Calculated properties

| formula | space group | functional | remark | mixing enthalpy with respect to Cmmm TiV₅ and Cmmm ZrV₅ [meV/atom] |
|---|---|---|---|---|
| ordered Zr₀.₅Ti₀.₅V₅ | C2/m, #12 | PET-OMat-S (machine-learned potential) | doubtful: the cell and its end members may not have kept one structure | 4.950 |